MgTiN2 [Pmmn] was studied in EV93 (remark: doubtful), where its me* equals 0.41 m₀.
Within DFT-PBEsol, K3NaH2O2Cl2 [Pm] is found to have a me* of 0.45 m₀.
HgMg4Se4Te [Imm2] was studied in DFT-PBEsol, where its me* equals 0.16 m₀.
Ca2PN3 [Cmc2_1] was studied in DFT-PBEsol, where its me* equals 0.82 m₀.
Within DFT-r2SCAN, SnGeSe4 [P-42c] is found to have a me* of 0.19 m₀.
CsRb3Pb4I12 [Pm] was studied in DFT-r2SCAN, where its me* equals 0.54 m₀.
KSeO2Br [P2_1/m] was studied in DFT-HSE06, where its me* equals 0.55 m₀.
Rb3KS2 [P-4m2] was studied in DFT-HSE06, where its me* equals 0.36 m₀.